First-principles data

compound & system & method & spontaneous polarization (half the charge switched along c) [μC/cm²] \\
\hline
Y-doped wurtzite AlN with Y on 33.3% of cation sites & (0001) film at -1% biaxial strain, one quasi-random Al32Y16N48 cell, uniform polarization reversal through the layered hexagonal structure & DFT (PBEsol) & 110.5 \\